Simulation summary

[hybrid DFT (HSE06)] CsKNaLuF6 (I-4, #82): volume = 17.7 Å³/atom
[WC] ordered In0.5Al0.5N (R3m, #160), +1.6% biaxial strain in the (10-10) plane, other dimensions held: calculated smallest direct gap = 0.573 eV [measured: In0.5Al0.5N (alloy, wurtzite, P63mc): optical gap 2.56 eV (film, sputtered on sapphire, degenerate n-type 10^20-10^21 cm-3, Burstein-Moss shifted)]